Calculated properties

At the HSE level, tetragonal HfTi₂O₆ (I4₁/amd) shows a theoretical minimum direct band gap of 3.83 eV.

At the HSE level, triclinic Mg₂S₂Cl₃ (P1̄) shows a theoretical minimum direct band gap of 3.31 eV.

According to HSE, TlCdClF2 (P4mm) has a theoretical minimum direct band gap of 4.54 eV.

At the HSE level, rhombohedral Mg₃ScN₃ (R3̄) shows a theoretical minimum direct band gap of 3.21 eV.

According to HSE, cubic Sn₁₃Ge₄ (Fd3̄m) has a theoretical minimum direct band gap of 0.90 eV and a theoretical band-gap energy (incl. SOC) of 0.86 eV.

At the HSEsol level, tetragonal NaAlC (P4/nmm) shows a theoretical minimum direct band gap of 3.04 eV, a density ρ of 2.64 g cm⁻³ and an energy relative to competing phases of 234 meV/atom.

According to HSE, monoclinic Mg₂Ni₃O₆ (C2/m) has a theoretical minimum direct band gap of 2.52 eV, a density ρ of 5.03 g cm⁻³ and an energy relative to competing phases of 78 meV/atom.

At the HSE level, Rb2LiCuMg2Te4 (C222) shows a theoretical minimum direct band gap of 3.05 eV and a theoretical band-gap energy (incl. SOC) of 2.80 eV.